crystal	space group	functional	formation energy [eV/atom]
Pd7Cu2Zn2	C2/m	r2SCAN	-0.23
LaYSc	P4/nmm	r2SCAN	0.05
Sr8AgN2	C2/m	r2SCAN+rVV10	-0.30
Sc4CoCu	P4/mmm	r2SCAN	-0.18
CsRb2YBr6	P21/c	r2SCAN+rVV10	-2.09
Au8GaGe2	P2/m	r2SCAN	0.03
Rb2UNp2S6	C2/m	r2SCAN+rVV10	-1.88
Fr2MnF6	Fm-3m	r2SCAN+U	-2.92